First-principles data

Li2CoSnO4 (P2/c, No. 13) by r²SCAN+U -> magnetization M 0.0 μ_B/atom